Compound; Case; Functional; Fluorine–zinc distance for the 3 closest zinc neighbors [Å]; F–Zn bond-stretching force constant (3 nearest Zn neighbours) [eV/Å²]; Interatomic distance r(F–Zn) to the 4th closest Zn atom [Å]; F–Zn stretching force constant for the 4th nearest Zn atom [eV/Å²]
ZnO; F_O, charge +1; HSE06; 2.17; 0.6; 2.23; 0.0